| compound | method | remark | n(633 nm) |
|---|---|---|---|
| a-(In₂O₃)₀.₇₂₄(ZnO)₀.₂₇₆ | r2SCAN with HSE06's shift | a learned potential made the glass | 2.167 |
| a-(ZnO)₀.₃₃₅(In₂O₃)₀.₁₅₆(GeO₂)₀.₂₆₆(SnO₂)₀.₂₄₃ | r2SCAN with HSE06's shift | a learned potential made the glass | 2.004 |
| amorphous C43Si39N18 at 2.708 g/cm³ | r2SCAN with HSE06's shift | a learned potential made the glass; this method failed a lab check: refractive index | 2.683 |
| amorphous Zn71In29 oxide | r2SCAN with HSE06's shift | a learned potential made the glass | 2.185 |